DFT results

HSE06 with spin-orbit coupling run on ordered Sn0.025Ge0.625Si0.35 [#81] finished: calculated bandgap energy = 0.82 eV
r2SCAN meta-GGA run on Ti3WC4 [P63/mmc], (20-23) surface (remark: perhaps lowered by a distortion) finished: surface energy = 3.08 J m-2
r2SCAN meta-GGA run on ordered Ba0.5Sr0.5Sc4Ru3Sb [#99] finished: formation enthalpy = -0.77 eV atom⁻¹
r2SCAN meta-GGA run on RhPdCu2ZnAl3 [R3m] finished: volume = 13.2 Å3/atom
r2SCAN meta-GGA run on (001)-oriented Ir2CsGe2 surface [#139] finished: surface energy = 0.34 J m-2
r²SCAN+rVV10 run on Cs3C14 [#12] finished: decomposition energy (negative if stable) = 37 meV per atom, total DOS at the Fermi energy = 0.24 per eV per atom
r²SCAN+rVV10 run on ordered AlSe0.25S0.75 [#194] finished: total magnetic moment per atom = 0.00 Bohr magnetons per atom
r²SCAN+D4 run on V5Sn6La6S22 [#2] finished: volumetric mass density = 4.85 g cm⁻³, total DOS at the Fermi energy = 0.13 per eV per atom
r2SCAN meta-GGA run on GaCo2O6 [#136], neutral O vacancy (V(O)), oxygen-rich environment finished: E_form = 0.90 eV
r2SCAN meta-GGA run on Au5Pd12La2 [#166] finished: formation enthalpy = -0.40 eV atom⁻¹
r2SCAN meta-GGA run on Tc2WSi [#225] finished: K_0 = 304 GPa
r2SCAN meta-GGA run on Ir2RuCsAs3 [#22] finished: volume = 26.3 Å3/atom
the study of a defect (r²SCAN, against HSE06's band edges) run on ScTlS2 [#194], H at an interstitial site (H(i)) finished: energy of formation of the defect with the Fermi energy at the gap centre, in the growth limit that favours it = 1.53 eV
DFT (PBEsol) run on (010)-oriented Al3Pd surface [#63] finished: surface energy = 1.24 J m-2
BEEF-vdW run on Mg2B3C3 [P63/mcm], compare: mixture finished: DFT formation energy E_form (BEEF-vdW) = -0.064 eV atom⁻¹, BEEF-vdW ensemble standard deviation of the formation energy = 0.125 eV atom⁻¹, ensemble error estimate for the energy with respect to the mixture of competing phases = 30 meV per atom, fraction of the ensemble in which it is lower in energy than the mixture of competing phases = 0.00 %
r2SCAN meta-GGA run on ScCuSrS3 [#63] finished: total magnetic moment per atom = 0.00 Bohr magnetons per atom
r2SCAN meta-GGA run on K2Si4O9 [P63/m], (11-20) surface (remark: perhaps lowered by a distortion) finished: surface energy = 1.34 J m-2
r²SCAN+rVV10 run on GaTaW8Se3S15 [P-3m1] finished: K_0 = 51 GPa
r2SCAN meta-GGA run on GdZr7O15F [P1] finished: calculated bandgap energy = 4.26 eV
r²SCAN+rVV10 run on OsK2O3 [#71] finished: total magnetic moment per atom = 0.00 Bohr magnetons per atom
LAK run on Al3Be12Mg12Si22P47 [#1] finished: volumetric mass density = 2.30 g cm⁻³, decomposition energy (negative if stable) = 88 meV per atom
r2SCAN meta-GGA run on Zn4Ni9NbLi2Sb2 [#139] finished: K_0 = 93 GPa
r2SCAN meta-GGA run on PtSr2O4 [#189] finished: volumetric mass density = 7.48 g cm⁻³, decomposition energy (negative if stable) = 78 meV per atom, atomisation energy per atom = 4.99 eV atom⁻¹
the study of doping limits (r²SCAN+rVV10, against HSE06's band edges) run on ScLaSe3 [#62] finished: lowest Fermi level attainable by p-type doping, referenced to the VBM = -0.30 eV, upper limit of the Fermi level under n-type doping, measured down from the CBM = 0.01 eV
r²SCANh run on Sn7Cs8PoI8O48 [#5] finished: calculated band gap with SOC = 2.02 eV, volumetric mass density = 4.82 g cm⁻³, decomposition energy (negative if stable) = 85 meV per atom
r2SCAN meta-GGA run on CrMgN2 [#166] finished: shear modulus of elasticity = 149 GPa, Young's modulus E = 361 GPa
r2SCAN meta-GGA run on Al2MnB [#59] finished: max. atomic moment = 2.19 μ_B, saturation magnetic polarisation J_s = 0.00 T, abs((N_↑ − N_↓)/(N_↑ + N_↓)) at E_F = 0.00 %, ferromagnetic stabilization energy relative to the lowest competing magnetic order = -60 meV per magnetic atom
r²SCAN+rVV10 run on Au2La8CsGe2As5Te2 [#164] finished: K_0 = 58 GPa
MS2 run on In3La [#221], H at an interstitial site (H(i)) finished: total magnetic moment of the cell with one extra H atom relative to the pristine cell = 0.00 μ_B
r2SCAN meta-GGA run on NiTi2Te4 [P21/m] finished: volumetric mass density = 6.47 g cm⁻³, atomisation energy per atom = 3.94 eV atom⁻¹, total DOS at the Fermi energy = 0.43 per eV per atom
r²SCAN+rVV10 run on Cs4Bi2O5 [P-1], (11-2) surface finished: surface energy = 0.27 J m-2
r2SCAN meta-GGA run on La3BaGeN2 [#63] finished: shear modulus of elasticity = 27 GPa, Young's modulus E = 69 GPa